| crystal | symmetry | system | theory | remark | result |
|---|---|---|---|---|---|
| monoclinic HfO2 | P21/c | Zr on Hf's site next to interstitial O | hybrid DFT (HSE06) | - | metastable transition level above valence band (-1/-2) 2.07 eV; metastable transition level below conduction band (-1/-2) 3.62 eV |
| baddeleyite (ZrO2) | - | Mg(Zr)–Sr(Zr) | hybrid DFT (HSE06) | the host may rearrange around Mg_Zr–Sr_Zr(-2) | metastable transition level above valence band (-1/-2) 1.10 eV; metastable transition level below conduction band (-1/-2) 4.11 eV; metastable transition level above valence band (-2/-3) 2.34 eV; metastable transition level below conduction band (-2/-3) 2.86 eV |